Simulation summary

At the DFT (LDA) level, HfMo3Se2Te6 [P3m1] (remark: doubtful: it includes the strain energy of another functional's geometry) shows a formation enthalpy of -0.47 eV atom⁻¹.
According to DFT-PBEsol, CuHfF6 [R-3] has a formation enthalpy of -2.95 eV atom⁻¹.